monoclinic Nb2Ir2SnGe (space group Pm, no. 6)
functional: r²SCAN + spin-orbit coupling
VB spin splitting: 5 meV
valence-band spin-splitting coefficient α: 0.19 eV Å
conduction-band spin splitting Δ_c: 0.00 meV

tetragonal Au4Zn3Al (space group I4/mmm, no. 139)
functional: DFT-r2SCAN
volume: 15.7 Å³/atom

tetragonal CeRh2B2C (space group I4/mmm, no. 139)
functional: DFT-r2SCAN
plasma frequency ω_p: 1.96 eV
Fermi velocity v_F (rms): 2.67 ×10⁵ m/s
bulk resistivity × electron mean free path: 41.2 ×10⁻¹⁶ Ω m²
lowest Drude plasma frequency: 1.85 eV
maximum plasma energy ħω_p: 2.01 eV
resistivity–mean free path product along the best axis: 39.6 ×10⁻¹⁶ Ω m²

monoclinic LiTlSrO3 (space group P2_1/m, no. 11)
functional: DFT-r2SCAN
⟨V_Bader⟩(Li): 2.6 Å³
⟨V_Bader⟩(Tl): 16.5 Å³
⟨V_Bader⟩(Sr): 17.0 Å³
⟨V_Bader⟩(O): 15.6 Å³

trigonal LuCrPoO6 (space group P-31c, no. 163)
functional: DFT-r2SCAN
m_e* (DOS): 2.5 m₀
electron effective density of states (Nc) at 300 K: 9.8e+19 cm^-3
energy difference from the first conduction band to the next with the same spin: 0.00 eV
effective mass (holes): 2.8 m₀
effective hole mass for density of states calculations: 5.1 m₀
VB effective density of states at 300 K: 2.9e+20 cm^-3

K2Cr2TiTe6 (space group C2/m)
functional: DFT-HSE06
calculated energy band gap: 0.44 eV

tetragonal La3YSn12 (space group P4/mmm, no. 123)
functional: DFT-r2SCAN
spectral width of the hyperbolic regime: 0.00 eV
avg. Im ε_inter for λ from 800 to 2500 nm: 43

orthorhombic La3Pd2Ag9 (space group Immm, no. 71)
functional: DFT-r2SCAN
⟨V_Bader⟩(La): 22.9 Å³
⟨V_Bader⟩(Pd): 19.9 Å³
⟨V_Bader⟩(Ag): 21.4 Å³

monoclinic Rb3Y2PuO6 (space group C2/m, no. 12)
functional: DFT-r2SCAN
net spin moment: 0.00 μB/atom

SrAgGe (space group P-6m2)
functional: DFT-r2SCAN
EFG tensor eigenvalue V_zz for Ge: 10.7 ×10²¹ V/m²
Ge quadrupolar asymmetry parameter η_Q: 0.00
size of the Ge NMR quadrupolar coupling C_Q: 50.7 MHz
highest-frequency Ge NQR line: 8.46 MHz

cubic LaAg2Zn (space group Fm-3m, no. 225)
functional: DFT-r2SCAN
per-atom electron population of the occupied Zn(3d) states: 10
band center ε_3d − E_F of occupied Zn states: -7.13 eV

Ti3O3N2 (space group Cm)
functional: r²SCAN + spin-orbit coupling
SOC-corrected r2SCAN band gap: 1.96 eV